Computed values

- WGe2 [I4/mmm]: PBEsol D(E) averaged from about 0.2 eV below to about 0.2 eV above EF 0.284 states/eV per atom, mean carrier speed at the Fermi energy 4.648 10⁵ m/s
- Sr₂ZrRuO₆ [I4/m, no. 87]: WC D(E) averaged from about 0.2 eV below to about 0.2 eV above EF 0.275 states/eV per atom, spin polarisation of the electronic states near the Fermi level -97.14 %, largest local spin magnetic moment μ_spin 1.329 Bohr magnetons
- AlRhCo₂ [R3̄m, no. 166], on the lattice of IrRhCo2: PBEsol D(E) averaged from about 0.2 eV below to about 0.2 eV above EF 1.265 states/eV per atom, mean carrier speed at the Fermi energy 2.321 10⁵ m/s, spin polarisation of the electronic states near the Fermi level -28.22 %, largest local spin magnetic moment μ_spin 1.273 Bohr magnetons
- LaGeAs [I4̄m2, no. 119]: r2SCAN+SOC D(E) averaged from about 0.2 eV below to about 0.2 eV above EF 0.459 states/eV per atom
- AgSn [P4/mmm, no. 123]: PBEsol D(E) averaged from about 0.2 eV below to about 0.2 eV above EF 0.367 states/eV per atom, mean carrier speed at the Fermi energy 11.89 10⁵ m/s
- 6R-tantalum disulfide, started as R3m (form 2): r2SCAN+rVV10 D(E) averaged from about 0.2 eV below to about 0.2 eV above EF 0.518 states/eV per atom
- SrHfZn2 [P4/mmm], -1% uniaxial strain along [001]: PBEsol D(E) averaged from about 0.2 eV below to about 0.2 eV above EF 0.626 states/eV per atom, strain energy 0.694 meV per atom, axial stress under uniaxial loading (tensile positive) -0.909 GPa
- simple cubic bismuth: PBE D(E) averaged from about 0.2 eV below to about 0.2 eV above EF 0.563 states/eV per atom, mean carrier speed at the Fermi energy 16.49 10⁵ m/s
- Cu₂AuSn [Fm3̄m, no. 225]: PBEsol D(E) averaged from about 0.2 eV below to about 0.2 eV above EF 0.256 states/eV per atom, mean carrier speed at the Fermi energy 11.03 10⁵ m/s
- LiAg₂Ge [Fm3̄m, no. 225]: PBE D(E) averaged from about 0.2 eV below to about 0.2 eV above EF 0.254 states/eV per atom, mean carrier speed at the Fermi energy 9.788 10⁵ m/s
- CoAg2NiAl4 [I4mm]: PBEsol D(E) averaged from about 0.2 eV below to about 0.2 eV above EF 0.327 states/eV per atom
- SiC3 [Pmm2], at 2 GPa: LDA D(E) averaged from about 0.2 eV below to about 0.2 eV above EF 0.053 states/eV per atom
- ZrTi₃Si₃Ge [Pm, no. 6]: r2SCAN D(E) averaged from about 0.2 eV below to about 0.2 eV above EF 0.260 states/eV per atom
- Ru2Co3Cu5 [P-6m2], +2% biaxial strain in the (10-10) plane: WC D(E) averaged from about 0.2 eV below to about 0.2 eV above EF 0.833 states/eV per atom, spin polarisation of the electronic states near the Fermi level -15.26 %, largest local spin magnetic moment μ_spin 1.424 Bohr magnetons
- zirconium diselenide (ZrSe₂) [Fm3̄m, no. 225]: WC (remark: doubtful) D(E) averaged from about 0.2 eV below to about 0.2 eV above EF 0.489 states/eV per atom
- TiMoS₃Se [P3m1, no. 156], -0.5% uniaxial strain along [11-20]: PBE (remark: doubtful) D(E) averaged from about 0.2 eV below to about 0.2 eV above EF 0.189 states/eV per atom
- SiGe [P6₃/mmc, no. 194]: vdW-DF-cx D(E) averaged from about 0.2 eV below to about 0.2 eV above EF 0.340 states/eV per atom
- MnRhLi2 [Fm-3m], at 3 GPa: r2SCAN D(E) averaged from about 0.2 eV below to about 0.2 eV above EF 0.215 states/eV per atom, mean carrier speed at the Fermi energy 7.829 10⁵ m/s, spin polarisation of the electronic states near the Fermi level -1.19 %, largest local spin magnetic moment μ_spin 4.150 Bohr magnetons
- fcc tin, -2.4% uniaxial strain along [111]: LDA D(E) averaged from about 0.2 eV below to about 0.2 eV above EF 0.506 states/eV per atom, mean carrier speed at the Fermi energy 15.62 10⁵ m/s
- Mn₃IrN [Pm3̄m, no. 221], +1% biaxial strain in the (001) plane, other dimensions held: LAK (remark: doubtful) D(E) averaged from about 0.2 eV below to about 0.2 eV above EF 1.301 states/eV per atom
- gamma-titanium monohydride [P4₂/mmc, no. 131], at 5 GPa: PBEsol D(E) averaged from about 0.2 eV below to about 0.2 eV above EF 0.549 states/eV per atom, mean carrier speed at the Fermi energy 2.646 10⁵ m/s
- LaInGa [P6̄m2, no. 187]: LDA D(E) averaged from about 0.2 eV below to about 0.2 eV above EF 0.567 states/eV per atom, mean carrier speed at the Fermi energy 4.801 10⁵ m/s
- Ba₂MnNiO₆ [P4/mmm, no. 123], -0.5% uniaxial strain along [110]: PBEsol D(E) averaged from about 0.2 eV below to about 0.2 eV above EF 0.974 states/eV per atom, spin polarisation of the electronic states near the Fermi level 3.21 %, largest local spin magnetic moment μ_spin 2.312 Bohr magnetons
- ReSSe [R3m]: optB88-vdW D(E) averaged from about 0.2 eV below to about 0.2 eV above EF 0.939 states/eV per atom, mean carrier speed at the Fermi energy 2.531 10⁵ m/s
- PbSnS3 [R3m], +0.8% biaxial strain in the (0001) plane: PBE (remark: doubtful: the average over energy may be far from the value at the Fermi level itself, and can even change the other way) D(E) averaged from about 0.2 eV below to about 0.2 eV above EF 0.162 states/eV per atom
- PtPdSi₂ [P2₁/m, no. 11], -1% biaxial strain in the (010) plane: PBEsol D(E) averaged from about 0.2 eV below to about 0.2 eV above EF 0.221 states/eV per atom, strain energy 1.963 meV per atom, average in-plane normal stress (+ tensile, − compressive) -2.200 GPa
- AuCu3-type ScGa₃: PBEsol D(E) averaged from about 0.2 eV below to about 0.2 eV above EF 0.434 states/eV per atom
- TiNiGe₂ [Pmn2₁, no. 31], -2.25% biaxial strain in the (001) plane, other dimensions held: PBEsol D(E) averaged from about 0.2 eV below to about 0.2 eV above EF 0.375 states/eV per atom, strain energy 15.00 meV per atom, average in-plane normal stress (+ tensile, − compressive) -7.868 GPa
- LaIn₃ [Pm3̄m, no. 221], on the lattice of LuIn3: LDA (remark: doubtful) D(E) averaged from about 0.2 eV below to about 0.2 eV above EF 0.509 states/eV per atom, mean carrier speed at the Fermi energy 5.795 10⁵ m/s
- SnCoPF [P4/mmm, no. 123]: LDA+U D(E) averaged from about 0.2 eV below to about 0.2 eV above EF 0.207 states/eV per atom, mean carrier speed at the Fermi energy 8.931 10⁵ m/s, spin polarisation of the electronic states near the Fermi level -33.95 %, largest local spin magnetic moment μ_spin 1.909 Bohr magnetons
- MnCrF₄ [Cmmm, no. 65]: PBEsol D(E) averaged from about 0.2 eV below to about 0.2 eV above EF 0.360 states/eV per atom, spin polarisation of the electronic states near the Fermi level -100 %, largest local spin magnetic moment μ_spin 4.483 Bohr magnetons
- Mn₃Ni₅ [Im3̄m, no. 229]: PBE D(E) averaged from about 0.2 eV below to about 0.2 eV above EF 0.822 states/eV per atom, spin polarisation of the electronic states near the Fermi level -59.22 %, largest local spin magnetic moment μ_spin 3.455 Bohr magnetons